Calculations on rhombohedral Ti₄Au₄C₃ [R-3m] with DFT (r2SCAN) yield an energy relative to the most stable decomposition products of 36 meV/atom, an atomisation energy per atom of 5.66 eV/atom and a Fermi-level density of states of 0.39 per eV per atom. Calculations on monoclinic Hf₇TeO₁₆ [P2₁] with DFT (r2SCAN) yield an energy relative to the most stable decomposition products of 19 meV/atom. With DFT (r2SCAN), we obtain for monoclinic BaAl₂O(BO₃)₂ [P2₁/m] an energy relative to the most stable decomposition products of 54 meV/atom. With DFT (r2SCAN), we obtain for LaHfTaO6 [P212121] an energy relative to the most stable decomposition products of 6 meV/atom. With DFT (r2SCAN), we obtain for BiZr31O64 [Amm2] an energy relative to the most stable decomposition products of 33 meV/atom. Calculations on orthorhombic BaCu₂TiS₄ [Ama2] with r2SCAN+rVV10 yield an energy relative to the most stable decomposition products of -26 meV/atom. With DFT (r2SCAN), we obtain for hexagonal Zr₃C₂Te [P6₃/mmc] an energy relative to the most stable decomposition products of 13 meV/atom. With DFT (r2SCAN), we obtain for La6Ac2O10NF [Pm] an energy relative to the most stable decomposition products of 28 meV/atom and an atomisation energy per atom of 6.73 eV/atom. With hybrid DFT (HSE06), we obtain for orthorhombic Pd₆AsS [Pmc2₁] an energy relative to the most stable decomposition products of 39 meV/atom. Calculations on triclinic LiBa₇Ca₈(O₂)₁₆ [P1] with PBE0 yield an energy relative to the most stable decomposition products of 65 meV/atom. Calculations on Cu2WS4 [P-42m] with DFT (r2SCAN) yield an energy relative to the most stable decomposition products of 10 meV/atom. With DFT (r2SCAN), we obtain for orthorhombic LiMg₂Hf₂TaN₆ [Fddd] an energy relative to the most stable decomposition products of 12 meV/atom. With r2SCAN+U, we obtain for monoclinic Mg₃Co₂Mn₂O₈ [C2/m] an energy relative to the most stable decomposition products of 33 meV/atom. Calculations on WO3 [P21/c] with r2SCAN+U yield an energy relative to the most stable decomposition products of 44 meV/atom. With DFT (r2SCAN), we obtain for triclinic Ti(SO₄)(OH)₂ [P-1] an energy relative to the most stable decomposition products of 37 meV/atom. Calculations on triclinic CoTi₃O₇ [P-1] with DFT (r2SCAN) yield an energy relative to the most stable decomposition products of 27 meV/atom.